DFT results

When a K_Al center in ordered In0.25Al0.75P (P-43m) (an ordered alloy) is calculated with HSE (remark: this charge state isn't settled), the nearest-neighbour K–P distance, charge state -2 is 2.84 Å and the distance of the K atom from the lattice site, charge -2 is 0.48 Å.